Calculated properties

Compound & Symmetry & Method & net magnetization [μB/atom] \\
\hline
K2SrZrF8 & I4/mmm & r2SCAN & 0.00 \\
tetragonal GaLiKCsF6 & P42/mmc & r2SCAN & 0.00 \\
trigonal PdNi2O6 & P-31m & r2SCAN+rVV10 & 0.00 \\
antifluorite dilithium sulfide & - & HSE06 & 0.00 \\
orthorhombic polonium(IV) oxide & Pbcn & r2SCAN & 0.00 \\
rock-salt SnSb & Fm-3m & PBEsol & 0.00 \\
cubic ZnPtLu2 & Fm-3m & r2SCAN & 0.00 \\
rhombohedral dirhodium trioxide & R-3c & r2SCAN & 0.00 \\
tetragonal K2OsO6H4 & I4/mmm & r2SCAN+rVV10 & 0.00 \\
LiAl4B3 & P-3m1 & r2SCAN & 0.00 \\
monoclinic TlOBr & C2/m & r2SCAN+rVV10 & 0.00 \\
rhombohedral ditin trisulfide & R-3 & r2SCAN+rVV10 & 0.00 \\
trigonal hafnium silicon telluride & P-3m1 & rev-vdW-DF2 & 0.00 \\
tetragonal ordered Na0.5Li1.5S & P4/nmm & r2SCAN+rVV10 & 0.00 \\
Bi2Te3-type indium sesquitelluride & R-3m & r2SCAN+rVV10 & 0.00 \\
hexagonal BiSnCs & P-6m2 & r2SCAN+rVV10 & 0.00 \\